Calculated properties

[DFT (r2SCAN)] CoNi3Pt2 in P2/m: modulus of rigidity = 98 GPa, Young's modulus = 255 GPa
[DFT (r2SCAN)] Ti8Co17Al7 in Fm-3m: modulus of rigidity = 115 GPa, Young's modulus = 285 GPa
[r2SCAN+rVV10] Rb2Ga2Se3 in C2/m: modulus of rigidity = 17 GPa, Young's modulus = 43 GPa
[DFT (r2SCAN)] LiTaW3Se2S6 in P6_3/mmc: modulus of rigidity = 36 GPa, Young's modulus = 88 GPa
[DFT (r2SCAN)] Fe2AlSi in Fm-3m: modulus of rigidity = 144 GPa, Young's modulus = 360 GPa
[DFT (r2SCAN)] MnGa4 in Im-3m: modulus of rigidity = 68 GPa, Young's modulus = 162 GPa
[DFT (r2SCAN)] BaPt4Si2 in P4/mmm: modulus of rigidity = 31 GPa, Young's modulus = 85 GPa
[DFT (r2SCAN)] La4ZnO4TeSe2 in I-4m2: modulus of rigidity = 39 GPa, Young's modulus = 98 GPa